According to r²SCAN, CoSc2VN4 (space group C2/m) has a volume per atom of 11 Å³/atom.

According to r²SCAN, NbRuS4 (space group C2/m) has a volume per atom of 20 Å³/atom.

According to vdW-DF3-opt2, KSbSeS (space group P21/m) has a volume per atom of 29 Å³/atom.

At the r²SCAN level, Ni2TaSi (space group Imm2) shows a volume per atom of 13 Å³/atom.

According to r2SCAN+rVV10, Ru2SiO7 (space group P2) has a volume per atom of 12 Å³/atom.

According to r²SCAN, Ti6CuGa (space group P-4m2) has a volume per atom of 16 Å³/atom.

According to r²SCAN, Zn3Mo2N4 (space group P6_3mc) has a volume per atom of 11 Å³/atom.

At the r²SCAN level, LiInSe2 (space group Pmc2_1) shows a volume per atom of 26 Å³/atom.